First-principles data

Crystal; Symmetry; Case; Method; Remark; Result
monoclinic HfO2(001) between TaN(001) electrodes; -; "Hf atom (bonded to 5 O at 1.94 to 2.17 Å; 2.9 Å into the monoclinic HfO2(001) from the electrode's outer plane) in a stack"; PBEsol ΔSCF on r2SCAN geometries; "atoms' shifts narrowly missed their lab check; one small model of the interface; the stack has a lower, rebuilt form; a final state screened by an electron from the metal, up to 1 eV under the poorly screened one; the oxide's binding energies are probably too high"; ΔEB(Hf 4f) relative to HfF4 vapor (solid referred to the Fermi level, vapor to the vacuum level) -8.70 eV
Mo_5 cluster on TiN(111) with F at 100% of the next-layer N sites; -; most stable structure located, not reacted with the substrate; RPBE; "the same calculation in r2SCAN+rVV10 missed its lab check; a larger cell may hold a lower, longer shape; rests on an intact structure that is metastable against reacting with the surface; an idealized termination"; adatom detachment energy (one atom, final state an isolated adatom) 4.10 eV
a-SiO2 with a surface OH coverage of 4.1 per nm²; -; "reaction O-H* + MoCl5 → O-MoCl4* + HCl at a full inhibitor layer of 2,2,6,6-tetramethyl-3,5-heptanedione (enol) (bound by Hthd + OH* → C11H19O2* + H2O; 1.4 per nm²), less one molecule per cell,, cell footprint 1.45 nm², gas pressure set to 10 Pa"; transition-state theory on r2SCAN+rVV10; "not checked against measurements; from a constrained structure, not a true saddle; one patch of a glass that a learned potential made; the products lie above the transition state; the slab has a lower form; with estimated vibrations"; "Ea(from adsorbed state, 400 °C) in the Arrhenius rate law 0.52 eV; log10 of the prefactor of the reaction from the adsorbed state in s⁻¹ at 400 °C 13.2; log10 of the surface reaction rate constant relative to the adsorbed state, k in s⁻¹, T = 400 °C 9.3; log10 of the reaction probability per surface collision at 400 °C -0.2"
amorphous ternary oxide containing gallium and zinc in a mole ratio of 1 to 5; -; "Zn atom (bonded to 3 O; to 4 O without the defect; 1.70 Å from the defect) at an O vacancy (charge 0; the missing O was bonded to 2 Ga and 1 Zn; nearest metals Ga at 1.4 Å, Ga at 1.6 Å, Zn at 1.7 Å, Zn at 3.3 Å and Zn at 3.4 Å)"; DFT-r2SCAN; "not checked against measurements; a learned potential made the glass; with the core hole its sign may differ"; "Zn 1s binding energy shift in the initial-state approximation, relative to the Zn mean in the pristine film 0.77 eV; initial-state zinc 1s core-electron binding energy minus that of the same atom without the defect 0.92 eV"
a-HfO2 with a surface OH coverage of 6.7 per nm²; -; "reaction Ru(tmm)(CO)3 → Ru(tmm)(CO)2* + CO (Ru(tmm)(CO)3 = tricarbonyl(trimethylenemethane)ruthenium) at a full inhibitor layer of bis(dimethylamino)dimethylsilane (bound by SiMe2(NMe2)2 + H* → SiC4H12N* + C2H7N; 1.7 per nm²), cell footprint 1.19 nm², gas pressure set to 10 Pa"; transition-state theory on optB88-vdW//r2SCAN+rVV10; "not checked against measurements; one patch of a glass that a learned potential made; with estimated vibrations"; "Ea(from adsorbed state, 250 °C) in the Arrhenius rate law 1.94 eV; log10 of the surface reaction rate constant relative to the adsorbed state, k in s⁻¹, T = 250 °C -5.5; log10 of the backward rate constant (s⁻¹) at 250 °C 12.0; Ea,des of the gaseous product at 250 °C (Arrhenius) 0.17 eV; log10 of the first-order rate constant for desorption of the gaseous product in s⁻¹ at 250 °C 12.3; log10 of the reaction probability per surface collision at 250 °C -17.6"
clean molybdenum (110) surface; -; ordered monolayer of the phosphonic acid C12H27O3P (R-PO(OH)2 → RPO3H* + ½ H2, R = dodecyl), grafting density 4.09 molecules/nm², 2 per simulation cell; BEEF-vdW on rev-vdW-DF2 geometries; not checked against measurements; "grafting energy per molecule from the vapour onto the ungrafted surface (favourable when negative) -3.00 eV; work function of the bare surface 4.80 eV"
N on O's site in a stack of amorphous ZrO2 between Pt(111) electrodes; -; 1.0 Å from the electrode's outer plane at interface 1, at a site bonded to 1 Pt + 3 Zr, 9.9×10¹³ per cm²; DFT-PBEsol; "one site in one model; the defect moves or rebonds away from this site"; "electrons donated by the defect to the electrode (Bader) 0.04; net Bader charge of the N atom -0.85 e"
tantalum metal (Ta); Im-3m; ledge along [001] on the (110)-oriented surface, obtained from the unreconstructed stepped (750) surface with single-layer steps and 13.9 Å terraces; DFT-PBEsol; the same calculation in r2SCAN+rVV10 missed its lab check; "E_step per period along the step 474 meV; step formation energy β per unit length 144.4 meV/Å"
anatase TiO2 with 1 Zn for Ti and 1 O vacancy in 8 formula units; -; lowest arrangement found, stress-free, space group Cm; r2SCAN+rVV10; not checked against measurements; "smallest lattice constant 3.700 Å; intermediate unit-cell length 3.869 Å; maximum cell edge length, max(a, b, c) 9.935 Å; cell volume per formula unit 35.55 Å³; largest deviation of an atom from its ideal position 1.08 Å"
F-atom loss on electron ionization of gaseous CF3CHFCHF2 (products: CF3CHFCHF⁺ + F + 2 e⁻); -; parent molecule: 1,1,1,2,3,3-hexafluoropropane; B2GP-PLYP-D3(BJ)//ωB97X-D3(BJ); this method's mean absolute error is over its lab check's limit; thermochemical threshold at 0 K 13.91 eV
Sr2Bi3; Pnna; r2SCAN structure, axes c < b < a; PBEsol + Boltzmann transport with a constant mean free path; "not checked against measurements; without dispersion, so weakly bound layers or chains may lie too far apart"; "transverse orbital magnetoresistance Δρ/ρ at Bλ = 100 T nm (averaged over three axes) 3.4 %; transverse orbital magnetoresistance Δρ/ρ at Bλ = 1000 T nm (averaged over three axes) 130 %; orbital Δρ/ρ (B ∥ I, three-axis average, Bℓ = 100 T nm) 0.90 %; orbital Δρ/ρ (B ∥ I, three-axis average, Bℓ = 1000 T nm) 8.3 %"
decomposition of surface-bound CCO to surface-bound C2 and oxygen adatom on Rh(211); -; -; r2SCAN+rVV10//rev-vdW-DF2; "not checked against measurements; the slab's lower magnetic state isn't used"; reaction energy at infinite separation of the adsorbed species -0.02 eV
peroxy linkage formed by self-trapped holes (charge state +2) in an amorphous oxide of In and Zn in the atomic ratio 5:1; -; charge +2, as a peroxide ion, with O bonded to Zn at 1.98 Å, In at 2.16 Å, and O bonded to In at 2.16 Å, In at 2.34 Å; DFT-r2SCAN; a learned potential made the glass; "distance between the two bonded oxygen atoms 1.476 Å; highest harmonic wavenumber of the defect with the host atoms frozen 867 1/cm; mean Bader atomic charge QB of the specified O atoms -0.69 e"
the gas-phase dissociative ionization e⁻ + CFI2 → CI2⁺ + F + 2 e⁻; -; -; B2GP-PLYP-D3(BJ)//ωB97X-D3(BJ); not checked against measurements; thermochemical threshold at 0 K 12.28 eV
vapor-phase ligand metathesis of WF6 with BCl3 giving WClF5 and BCl2F; -; -; transition-state theory with Eckart tunneling on r2SCAN-D4//ωB97X-D3(BJ); not checked against measurements; "log10 of the high-pressure-limit rate constant (cm³ molecule⁻¹ s⁻¹) at 100 °C -24.5; log10 of the high-pressure-limit rate constant (cm³ molecule⁻¹ s⁻¹) at 200 °C -22.2; log10 of the high-pressure-limit rate constant (cm³ molecule⁻¹ s⁻¹) at 300 °C -20.7; log10 of the high-pressure-limit rate constant (cm³ molecule⁻¹ s⁻¹) at 400 °C -19.7"
loss of C2H4 from CoCl2(C2H4) to give CoCl2 in the gas phase; -; -; ωB97M-V//ωB97X-D3(BJ); not checked against measurements; D_0 0.53 eV